At the rev-vdW-DF2 level, the band of the umbrella of CH3 bonded to C (one mode per cell) at the reacting site after the step O-MoCl4* + AlEt3 → O-MoEtCl3* + AlEt2Cl (earlier: MoCl5 binds at O-H and loses Cl as HCl) on hydroxylated α-cristobalite SiO2(101) (single silanols, 4.9 OH/nm²) (1.6 nm² cell) (remark: not checked against measurements; the product may have lower forms) shows an infrared intensity (per cell, field normal to the surface) of 3.9 km/mol.